## gas-phase ligand exchange between WOF4 and Al(C2H5)3 to form WO(C2H5)F3 and Al(C2H5)2F
ωB97X-D3(BJ) results
ΔS_TS (298 K, 1 bar, singlet, step 1 of 2, vs. separated reactants): -183.2 J/(mol K)
zero-point part of the activation enthalpy with respect to the separated reactants in step 1 of the 2-step singlet mechanism: 5.3 kJ/mol

## trimolybdenum silicide (Mo3Si) (Pm-3n), W impurity, chemical-potential range limited by precipitation of the pure elements or by vacancies forming spontaneously, without other compounds as competing phases
PBEsol on r2SCAN geometries results
remark: the same calculation in r2SCAN missed its lab check; this route is in doubt
activation energy for Mo-vacancy-mediated diffusion at equilibrium under Mo-rich conditions, referenced to the most stable site: 5.52 eV
equilibrium E_a for Mo-vacancy-assisted diffusion from the ground-state site, Si-rich: 5.03 eV

## gas-phase ligand exchange PtH2(CH3)Cp + AlH3 → PtH3Cp + AlH2(CH3)
PW6B95-D3(BJ)//ωB97X-D3(BJ) results
remark: not checked against measurements
ΔH_r(T = 298 K): -69.7 kJ/mol

## α-PbO2-type polymorph of TiO2 with 1 Ga-for-Ti and 1 Cl-for-O substitutions in 16 f.u., space group P1, fully optimized lattice, most stable atomic arrangement found
HSE06 on r2SCAN+rVV10 geometries results
remark: not checked against measurements; the α-PbO2-type cell's phonons weren't tested
theoretical band gap: 4.13 eV

## Aurivillius-phase SBT (Cmc21), interstitial cobalt atom, using elemental reference phases for the atomic chemical potentials
HSE06 hybrid DFT results
remark: a lower state may be missing; a hybrid suits this metal reservoir poorly; not checked against measurements
defect formation energy E^f for a mid-gap Fermi level: -0.45 eV
defect charge state q (E_F at midgap): 2 e
E_form at the VBM (q = +4): -6.91 eV
E_form at the VBM (q = +3): -5.93 eV
E_form at the VBM (q = +2): -4.20 eV
E_form at the VBM (q = +1): -1.39 eV

## unmodified titanium (0001), ordered monolayer of the carboxylic acid C13H26O2 (R-COOH → RCOO* + ½ H2, R = dodecyl), 3.85 × 10¹⁴ molecules/cm², 2 per cell
rev-vdW-DF2 results
remark: not checked against measurements; r2SCAN+rVV10's magnetism here may be an artefact; a carboxylate has bent over, and binds through its carbon too; without spin, though the layer may be magnetic
grafting energy per molecule from the vapour onto the ungrafted surface (favourable when negative): -5.86 eV
SAM formation energy per area vs the unfunctionalized surface and gas-phase precursor (favorable when negative): -22.5 eV/nm²

## monoclinic zirconium oxide, copper atom occupying a zirconium lattice site, net magnetization 2 μB (q = +1), 1 μB (q = 0)
HISS results
remark: the same atoms are lower as another defect; the host itself traps this carrier about as well; this method missed its lab check
(0/+) CTL above the VBM: 1.02 eV
(0/+) CTL below the CBM: 5.11 eV

## amorphous In-Ga-Zn oxide (In:Ga:Zn = 3:1:1), O atom (neighbours Ga at 1.83 Å (which has 4 O), In at 2.09 Å (6 O), In at 2.27 Å (6 O); 2.55 Å from the defect) at an O vacancy with one H 2.1 Å away (charge -1; as H on metal; the missing O was bonded to 1 In and 3 Zn; the metals nearest to the vacant site are Zn at 1.6 Å, Zn at 1.9 Å, In at 2.0 Å, Zn at 2.7 Å and Zn at 3.3 Å)
HSE06 on r2SCAN geometries results
remark: such values missed their lab check; a learned potential made the glass; it may ionize in a larger cell; metals trap two of the electrons, and in HSE06 such forms are almost never as stable as charge +1
¹⁷O quadrupolar coupling constant C_Q: 3.68 MHz
asymmetry η_Q of the quadrupole coupling tensor: 0.84